HSE06 hybrid DFT gives Mg2Zn3CdSe2Te4 (C2, monoclinic) (remark: doubtful: it includes the strain energy of another functional's geometry) a formation energy referenced to the Imm2 phases of MgZn2SeTe2 and MgCd2SeTe2 of 4.818 meV per atom.